According to r2SCAN, trinickel silicide (P63/mmc) has an incompressibility of 240 GPa.
According to r²SCAN+U, ludwigite-type Ni2MnO2(BO3) has an electron effective mass me* along the c direction of 1.2 m_e and an electron effective mass along the a axis of 5.5 m_e.
According to r2SCAN, La3N2Cl (P63/mmc) has a hyperbolic window width of 0.41 eV and a mean interband ε″ (800–2500 nm) of 16.
At the r2SCAN level, lithium rhodate(IV) (Fddd) shows a rhodium site moment of 0.54 μ_B.
At the r2SCAN level, YScAu2 (P4/mmm) shows an ε2^inter(3 eV) of 7.4 and an ε2^inter(5 eV) of 5.9.
At the r2SCAN level, ScTiAu4Al2 (P4/mmm) shows a D(EF) with spin-orbit interaction of 0.31 per eV per atom.
At the r²SCAN+U level, TlNi2SbO6 (R3) shows an in-plane (ab) electron effective mass of 0.28 m_e and an electron effective mass me* along the c direction of 0.27 m_e.
According to r²SCAN shifted to the HSE06 gap, PbTiO4 (I41md) has a refractive index at 589 nm (E ⊥ c) of 2.47 and a c-axis refractive index at 589 nm of 2.69.
At the r2SCAN level, ScZrNiZn (F-43m) shows an avg. Bader charge (Sc) of 1.52 e, an avg. Bader charge (Zr) of 1.28 e, an avg. Bader charge (Ni) of -1.60 e and an avg. Bader charge (Zn) of -1.19 e.
According to r2SCAN, Cu4Sb (I4/m) has an absorption cross section per unit volume of a small sphere in water from 400 to 700 nm of 18 μm²/μm³ and an absorption cross section per unit volume of a small sphere in water from 700 to 1350 nm of 4.0 μm²/μm³.
At the r2SCAN level, VWIrPt (Pmmm) shows an Ir–Pt nearest-neighbor distance of 2.72 Å and a V–W nearest-neighbor distance of 2.72 Å.
According to r2SCAN, CrMn2Co3 (Cmmm) has a formation energy per atom of -0.03 eV atom⁻¹.